Calculated properties

formula  space group  case  functional  remark  substitution energy [eV]
trigonal SSeW  P3m1, trigonal  P incorporated on the Se sublattice (site 2 of 4), 1/12 substitution  DFT (LDA)  doubtful: it includes the strain energy of another functional's geometry  1.26